DFT results

bare TiN(100), reaction [C8H17S]* + Ru(tmm)(CO)3 → [C8H17S]Ru(tmm)(CO)2* + CO (Ru(tmm)(CO)3 = tricarbonyl(trimethylenemethane)ruthenium) at a full inhibitor layer of 1-octanethiol (bound by OctSH → C8H17S* + ½ H2; 5.6 per nm²), less one molecule per cell,, 1.78 nm² cell, gas at 10 Pa by transition-state theory on rev-vdW-DF2//r2SCAN+rVV10 (remark: not checked against measurements; from a constrained structure, not a true saddle; its electronic state is in doubt; the final products' energy is unknown; the reference layer relaxed to a lower form; with estimated vibrations) -> log10 of the net rate per site in s⁻¹, ignoring competing reactions (150 °C) -39.3, log10 of the net rate per site in s⁻¹, ignoring competing reactions (250 °C) -32.3, log10 of the net rate per site in s⁻¹, ignoring competing reactions (350 °C) -27.4
amorphous Si2N2O (1.7 NH2/nm², 3.4 OH/nm², 3.4 NH/nm²), reaction N-H* + Mo(PhEt)2 → N-Mo(PhEt)(PhEt·H)* (Mo(PhEt)2 = bis(ethylbenzene)molybdenum), 1.18 nm² cell, gas at 10 Pa by transition-state theory on rev-vdW-DF2//r2SCAN+rVV10 (remark: this method missed its lab check on sticking probabilities; a lower path may exist; crowded by its periodic images; its edge-sharing tetrahedra may be unusually reactive; one patch of a glass that a learned potential made; the product can fall back, so it assumes a further step that takes 1 s; the slab has a lower form; with estimated vibrations) -> log10 of the net rate per site in s⁻¹, ignoring competing reactions (150 °C) -26.0, log10 of the net rate per site in s⁻¹, ignoring competing reactions (250 °C) -23.9, log10 of the net rate per site in s⁻¹, ignoring competing reactions (350 °C) -22.5, log10 of the net rate per site in s⁻¹, ignoring competing reactions (450 °C) -21.4
bare W(110), reaction WCl5 → WCl4* + Cl* at a full inhibitor layer of butanethiol (bound by BuSH → C4H9S* + ½ H2; 6.1 per nm²), 1.48 nm² cell, gas at 10 Pa by transition-state theory on optB88-vdW//r2SCAN+rVV10 (remark: not checked against measurements; from a constrained structure, not a true saddle; the adsorbed precursor is ionized, so this holds only at about one per cell; the inhibitors move aside, over an unknown barrier; the product can fall back, so it assumes a further step that takes 1 s; the top may be a constrained point on the way into the layer; with estimated vibrations) -> log10 of the net rate per site in s⁻¹, ignoring competing reactions (250 °C) -25.1, log10 of the net rate per site in s⁻¹, ignoring competing reactions (400 °C) -22.4, log10 of the net rate per site in s⁻¹, ignoring competing reactions (550 °C) -20.8
amorphous HfO2 with 6.7 OH per 100 Å² of surface, reaction [C5H7O2]* + MoCl5 → Cl* + [C5H7O2]MoCl4* at a full inhibitor layer of acetylacetone (enol) (bound by Hacac + OH* → C5H7O2* + H2O; 3.3 per nm²), 1.19 nm² cell, gas at 10 Pa by transition-state theory on optB88-vdW//r2SCAN+rVV10 (remark: not checked against measurements; an electron may have moved between the precursor and the surface; one patch of a glass that a learned potential made; the adsorbed precursor is ionized, so this holds only at about one per cell; the product can fall back, so it assumes a further step that takes 1 s; with estimated vibrations) -> log10 of the net rate per site in s⁻¹, ignoring competing reactions (250 °C) -13.8, log10 of the net rate per site in s⁻¹, ignoring competing reactions (400 °C) -13.8, log10 of the net rate per site in s⁻¹, ignoring competing reactions (550 °C) -13.8